First-principles data

Task: estimate the GFN1-xTB (tight binding) result for In2PAs (I-42d) (+1.6% biaxial strain in the (100) plane).
Answer: volume per atom 27.5 Å³/atom

Q: What does vdW-DF-cx give for In2Si2O7 (C2/m) (on the lattice of In2Ge2O7)?
A: The calculated VBM–CBM gap is 1.77 eV.

Task: estimate the BLYP result for CuV2O6 (C2/m) (remark: doubtful).
Answer: hole eff. mass (directional harmonic avg.) 1.990 m_0

Task: estimate the r2SCAN+rVV10 result for PbSiCTe (R3m).
Answer: volume per atom 26.6 Å³/atom

Task: estimate the GGA-PBEsol result for Zn2SSe (Cm).
Answer: min. NN distance for Zn 2.316 Å

Task: estimate the GGA-PBE result for PtPd5Ge2Si (Pm) (-1% uniaxial strain along [100]).
Answer: first-shell Si bond distance (max.) 2.639 Å and mean lateral strain ε_lat 0.468 %

Q: What does GGA-PBE give for SnSi2O6 (C2) (-0.75% biaxial strain in the (001) plane)?
A: The hole eff. mass (directional harmonic avg.) is 3.106 m_0.

Task: estimate the LDA result for Cs2PbSnI6 (Pmc21) (+1.5% biaxial strain in the (001) plane).
Answer: volume per atom 41.3 Å³/atom

Q: What does r²SCAN give for Sb6C5O5 (Cm) (remark: doubtful)?
A: The hole eff. mass (directional harmonic avg.) is 0.541 m_0.

Q: What does GGA-PBEsol give for NaAsS2 (R-3m) (at 4.5 GPa)?
A: The elastic modulus C33 is 103.6 GPa and the elastic modulus C44 is 45.58 GPa.

Task: estimate the GGA-PBE result for berlinite AlPO4 (P3121) (remark: doubtful).
Answer: hole eff. mass (directional harmonic avg.) 3.972 m_0

Task: estimate the GGA-PBE result for SnGe2SiO8 (Cmm2) (-2% biaxial strain in the (001) plane).
Answer: volume per atom 9.7 Å³/atom

Task: estimate the GGA-PBEsol result for Rb2PdBr4 (P4/mmm).
Answer: volume per atom 36.3 Å³/atom

Task: estimate the TPSS result for bcc Fe (started as bcc).
Answer: net magnetic moment μ 2.32 μB per atom
When it is measured, the saturation moment per atom is 2.18 μB (bcc, derived from saturation magnetisation).

Task: estimate the SCAN result for WSiC2 (P-4m2).
Answer: volume per atom 11.7 Å³/atom

Q: What does LDA give for GeP2Te4 (I-4m2) (at 4 GPa)?
A: The volume per atom is 23.6 Å³/atom.